Within r2SCAN+rVV10, L12 HfIr<sub>3</sub>(110)/orthorhombic SrGd<sub>2</sub>O<sub>4</sub>(001) (remark: this method failed a lab check: work of separation) is found to have a work of separation of 1.81 J/m².
Within r2SCAN meta-GGA, a-HfO<sub>2</sub> covered by largely disordered CuMg, with 7 O/nm² at the interface (remark: a learned potential made the glass; this method failed its lab check) is found to have an effective work function of 3.687 eV.
Within r2SCAN+rVV10 with HSE06 band edges, Fm-3m Au(110) on F-43m ZnSe(110) (remark: this method failed a lab check: a barrier's change between two metals on one substrate) is found to have an electron barrier of 1.17 eV and a hole barrier of 1.17 eV. Measurements on Au on ZnSe find a Schottky barrier for electrons of 1.36 eV (300 K, vacuum cleaved, photoresponse) and a Schottky barrier for holes of 1.34 eV (interface Fermi level above valence-band maximum).
Within r2SCAN with hybrid band edges, a-Si<sub>0.9</sub>Ta<sub>0.1</sub>O<sub>1.25</sub>N<sub>0.53</sub> on top of 4H-SiC (remark: a learned potential made the glass; this method failed a lab check: barrier for electrons) is found to have an electron barrier of 2.23 eV.